First-principles data

[r²SCAN+rVV10//rev-vdW-DF2] MoO2(HCl)(NH)Cl adsorbed on Mo/N-terminated β-Mo2N(001) (remark: the same calculation in rev-vdW-DF2 missed its lab check; some starts fell apart, so it may be short-lived): energy of formation from Mo(s), HCl(g), NH3(g), H2O(g) and H2(g) = -5.32 eV
[rev-vdW-DF2] SiBrCH3 on the Si-terminated (10-12) surface of TaSi2 (remark: this method missed its lab check): formation energy referenced to gas-phase CH4, SiH4, HBr and H2 = -1.27 eV
[DD-PBE0] interstitial oxygen in amorphous InGaZnO4 quenched at 3 K/ps, Fermi level at the CBM, chemical potential set by ½O2, site forming a peroxide-type O–O dimer in the 0 charge state, one atom with bond lengths of 2.05 Å to Zn and 2.24 and 2.26 Å to In, the other 2.13 and 2.17 Å to In (remark: a learned potential made the glass; not checked against measurements, and a related check on crystals missed; one site in one model): formation energy at charge 0 = 0.99 eV
[HSE06 (relaxed in HSE06)] F on O's site in amorphous In-Ga-Zn oxide (In:Ga:Zn = 2:2:1), at an O site originally bonded to Ga at 1.79 Å, In at 2.10 Å, In at 2.12 Å, Fermi level at the conduction band minimum, against ½F2 and ½O2 (remark: a learned potential made the glass; not checked against measurements; one site in one model): formation energy at charge +1 = -0.52 eV, formation energy at charge -1 = 0.62 eV
[optB88-vdW//rev-vdW-DF2] CCCC/Ru(0001) (remark: the same calculation in rev-vdW-DF2 missed its lab check): formation energy w.r.t. CH4(g) + H2(g) = 6.26 eV
[optB88-vdW//rev-vdW-DF2] Pt(CH2)(CH3)/Pt(111) (remark: the same calculation in rev-vdW-DF2 missed its lab check): formation energy (reference species: Pt(s), CH4(g), H2(g)) = 1.45 eV
[rev-vdW-DF2] CHCCH* on Si-terminated PtSi(011) (setting with b < a < c) (remark: this method missed its lab check): formation energy w.r.t. CH4(g) + H2(g) = 3.85 eV
[RPBE//rev-vdW-DF2] SiF3 on the Si-terminated (110) surface of Mo3Si (remark: the same calculation in rev-vdW-DF2 missed its lab check): formation energy w.r.t. HF(g) + SiH4(g) + H2(g) = -3.78 eV
[HSE06] interstitial Cl in amorphous In-Ga-Zn oxide (In:Ga:Zn = 3:1:1), at a site where it rests at charge -1 as a chloride ion, with Cl bonded to In at 2.66 Å, In at 2.77 Å, Fermi level at the conduction band minimum, against ½Cl2 (remark: a learned potential made the glass; not checked against measurements; one site in one model; includes a lasting rearrangement of the glass): formation energy at charge -1 = -0.90 eV
[optB88-vdW//rev-vdW-DF2] CH2CC on the Si-terminated (10-12) surface of NbSi2 (remark: the same calculation in rev-vdW-DF2 missed its lab check): formation energy w.r.t. CH4(g) + H2(g) = 3.29 eV
[optB88-vdW//rev-vdW-DF2] Al[N(CH3)2]3Br adsorbate on the Al-terminated Al3Ti(110) slab (remark: the same calculation in rev-vdW-DF2 missed its lab check): energy of formation from Al(s), HBr(g), CH4(g), NH3(g) and H2(g) = 0.51 eV
[r²SCAN+rVV10//rev-vdW-DF2] SiI adsorbate on the Si/Ti-terminated Ti5Si3(0001) facet (remark: the same calculation in rev-vdW-DF2 missed its lab check; run without spin, with rev-vdW-DF2's change with spin added; the program warned about an electronic state): formation energy w.r.t. SiH4(g) + HI(g) + H2(g) = -1.98 eV
[r2SCAN] interstitial O in amorphous Ga-Zn-O with an Ga/Zn atomic ratio of 5/1, at a site where it rests at charge 0 as a peroxide ion, with O bonded to Ga at 1.84 Å, and O bonded to Ga at 1.87 Å, Ga at 1.93 Å, Fermi level at the conduction band minimum, against ½O2 (remark: a learned potential made the glass; not checked against measurements, and a related check on crystals missed; a single hole may be bound too weakly; one site in one model; a lower form of another sort isn't counted): formation energy at charge -1 = -0.03 eV
[r²SCAN+rVV10//rev-vdW-DF2] SiH2OCH(CH2N(CH3)2)(CH3) adsorbed on Ni/Si-terminated NiSi(010) (axes b < a < c) (remark: the same calculation in rev-vdW-DF2 missed its lab check): formation energy relative to CH4(g), NH3(g), H2O(g), SiH4(g) and H2(g) = 1.99 eV
[r²SCAN+rVV10//rev-vdW-DF2] Mo(CCHCHCHCH)(CO)2(NO) (with cyclic CCHCHCHCH) adsorbed on the Mo(321) slab (remark: the same calculation in rev-vdW-DF2 missed its lab check): energy of formation from Mo(s), CH4(g), H2O(g), NH3(g) and H2(g) = 6.57 eV
[RPBE//rev-vdW-DF2] Hf(HN(CH3)2)(N(CH3)2)2(NH2) adsorbed on Hf/N-terminated HfN(100) (remark: the same calculation in rev-vdW-DF2 missed its lab check; the program warned about an electronic state): reaction energy to form it from solid hafnium and gaseous CH4, NH3 and H2 = 4.68 eV